GGA-PBEsol gives rhombohedral GaInY<sub>2</sub>O<sub>6</sub> (space group R3, no. 146) (remark: doubtful) a directional harmonic mean hole mass ⟨1/m<sub>h</sub>*⟩⁻¹ of 2.646 m_e. LDA gives TiO2 (space group P3121) (on the lattice of SnO2) a directional harmonic mean hole mass ⟨1/m<sub>h</sub>*⟩⁻¹ of 1.764 m_e. As measured, unstrained TiO2 (anatase, I41/amd) has a hole mass of 0.8 m_e. GGA-PBEsol predicts that orthorhombic ordered Hf<sub>0.5</sub>Zr<sub>0.5</sub>O<sub>2</sub> (space group Pmmn, no. 59) (-2% biaxial strain in the (001) plane) has a directional harmonic mean hole mass ⟨1/m<sub>h</sub>*⟩⁻¹ of 1.137 m_e, a total energy per atom referenced to zero strain of 17.35 meV per atom and an average in-plane stress (tensile positive) of -12.63 GPa. r²SCAN gives hexagonal titanium orthosilicate (TiSiO<sub>4</sub>) (space group P-6m2, no. 187) (remark: doubtful) a directional harmonic mean hole mass ⟨1/m<sub>h</sub>*⟩⁻¹ of 1.716 m_e. r²SCAN gives YSc4GaN6 (space group Cm) a directional harmonic mean hole mass ⟨1/m<sub>h</sub>*⟩⁻¹ of 0.645 m_e. PBE+D3(BJ) predicts that trigonal ordered SnS<sub>1.25</sub>Se<sub>0.75</sub> (space group P3m1, no. 156) has a directional harmonic mean hole mass ⟨1/m<sub>h</sub>*⟩⁻¹ of 0.583 m_e. GGA-PBEsol gives orthorhombic Pb<sub>2</sub>SrBaO<sub>6</sub> (space group Imm2, no. 44) (+1.5% shear strain between [100] and [010]) (remark: doubtful) a directional harmonic mean hole mass ⟨1/m<sub>h</sub>*⟩⁻¹ of 0.946 m_e. GGA-PBE predicts that KLi2AuO2 (space group P1) (remark: doubtful) has a directional harmonic mean hole mass ⟨1/m<sub>h</sub>*⟩⁻¹ of 4.591 m_e.